Task: estimate the HSE06 ΔSCF on r²SCAN+rVV10 geometries result for a C atom (in C4H12N2Sn, which has no bond to the surface; bonded to 3 H and N; one of 4 alike) of reacted Sn(NMe2)4 (split into C7H21N3Sn (with CH3 from the slab, with no bond to the surface) and C2H6N (on Si)) on α-cristobalite SiO2(101) with 4.9 Si-CH3 per nm² (coverage 0.61 per nm²) (remark: not checked against measurements; other products may be lower).
Answer: C 1s XPS peak shift in binding energy, referenced to the C site bonded to 3 H and N in the gas-phase TDMASn precursor -0.96 eV

Q: What does PBEsol ΔSCF on r²SCAN+rVV10 geometries give for a C atom (bonded to 2 H and C, and to 3 Mo of the surface) of intact adsorbed (2,4-dimethylpentadienyl)(ethylcyclopentadienyl)ruthenium on clean Mo(110) (coverage 0.89 per nm²) (remark: not checked against measurements; partly dissociated, with a bond stretched by over 18%)?
A: The core-level C 1s binding-energy shift (relative to C bonded to 2 H, C and Ru in gaseous Ru(EtCp)(dmpd), after adding the adsorbate-free surface's work function) is 0.07 eV.

Task: estimate the PBEsol ΔSCF on r²SCAN+rVV10 geometries result for a C atom (bonded to 3 H and C; one of 2 alike) of intact adsorbed acetone on amorphous HfO2 with 6.7 OH per nm² (coverage 0.84 per nm²) (remark: not checked against measurements; one small patch, and a learned potential made the glass; a bond of the surface opens).
Answer: core-level C 1s binding-energy shift (relative to C bonded to 3 H and C in gaseous acetone) -1.93 eV

Q: What does HSE06 ΔSCF on r²SCAN+rVV10 geometries give for a C atom (in C4H10Al; bonded to 2 H, C and Al; one of 2 alike) of the adsorbed product of the step N-H* + AlEt3 → N-AlEt2* + C2H6 on β-Si3N4 (0001) facet functionalized with NH2 at 6.0/nm² and NH at 6.0/nm² (coverage 0.67 per nm²) (remark: not checked against measurements; the product may have lower forms)?
A: The C 1s chemical shift referenced to C attached to 2 H, C and Al in triethylaluminum (TEA) vapor is -2.55 eV.

Task: estimate the PBEsol ΔSCF on r²SCAN+rVV10 geometries result for a C atom (in C7H9; bonded to 3 C, and to Ru of the surface) of the adsorbed product of the step Ru(EtCp)2 → Ru(EtCp)* + EtCp* on Ru(0001), with a quarter layer of O in hcp hollows (2×2) (coverage 0.99 per nm²) (remark: not checked against measurements; the product may have lower forms).
Answer: core-level C 1s binding-energy shift (relative to C bonded to 3 C and Ru in gaseous Ru(EtCp)2, after adding the adsorbate-free surface's work function) -0.38 eV

Task: estimate the PBEsol ΔSCF on r²SCAN+rVV10 geometries result for a C atom (bonded to 3 H and Al; one of 2 alike) of intact adsorbed AlMe2Cl on hydroxylated α-Al2O3(0001) slab carrying 15.3 bridging OH groups per square nanometer of surface (coverage 0.73 per nm²) (remark: not checked against measurements).
Answer: C 1s XPS chemical shift vs. gas-phase Al(CH3)2Cl (its C bonded to 3 H and Al) -2.51 eV

Task: estimate the r²SCAN ΔSCF on HSE06 geometries result for a C atom (bonded to 4 Si at 1.88 Å; 6.4 Å into the 4H-SiC from the interface at the Si face (0001) of 4H-SiC) in a stack of SiO2 on the polar planes of SiC (4H polytype) (remark: atoms' shifts narrowly missed their lab check; one small model of the interface).
Answer: C 1s chemical shift from the average binding energy in the bulk-like region of the 4H-SiC -0.03 eV

Task: estimate the r²SCAN ΔSCF on r²SCAN+rVV10 geometries result for a C atom (bonded to 2 H, C and Al, and to Cu of the surface) of intact adsorbed AlEt3 on clean Cu(111) (coverage 1.14 per nm²) (remark: not checked against measurements).
Answer: core-level C 1s binding-energy shift (relative to C bonded to 2 H, C and Al in gaseous AlEt3, after adding the adsorbate-free surface's work function) -0.89 eV, initial-state part of the C 1s shift (relative to C bonded to 2 H, C and Al in gaseous AlEt3, after adding the adsorbate-free surface's work function) 1.92 eV and final-state (screening) part of the C 1s shift (relative to C bonded to 2 H, C and Al in gaseous AlEt3, after adding the adsorbate-free surface's work function) -2.81 eV

Q: What does PBEsol ΔSCF on HSE06 geometries give for a C atom (bonded to 4 C at 1.54 Å; 4.8 Å into the diamond from the interface) in a stack of SiO2 on diamond(111) (remark: atoms' shifts narrowly missed their lab check; one small model of the interface)?
A: The core-level C 1s binding-energy shift (relative to the mean line inside the diamond) is 0.00 eV, the initial-state part of the C 1s shift (relative to the mean line inside the diamond) is 0.00 eV and the final-state (screening) part of the C 1s shift (relative to the mean line inside the diamond) is 0.00 eV.

Task: estimate the RPBE ΔSCF on r²SCAN+rVV10 geometries result for a C atom (in CH3; bonded to 3 H, and to O of the surface) of reacted AlMe2Cl (split into CH3AlCl (on Ir and O) and CH3 (on O)) on p(2×2)-O/Ir(111) (0.25 ML, fcc hollow) (coverage 0.98 per nm²) (remark: not checked against measurements; other products may be lower).
Answer: ΔEB(C 1s) relative to C bound to 3 H and Al in gaseous Me2AlCl, after adding the work function Φ of the adsorbate-free surface 1.04 eV

Task: estimate the RPBE ΔSCF on r²SCAN+rVV10 geometries result for a C atom (bonded to 2 O and C, and to W of the surface) of intact adsorbed acetic acid on clean W(110) (coverage 0.88 per nm²) (remark: not checked against measurements; at best metastable, as a reacted form is lower).
Answer: C 1s XPS chemical shift vs. C bonded to 2 O and C in AcOH vapor with the adsorbate-free substrate's work function added -3.79 eV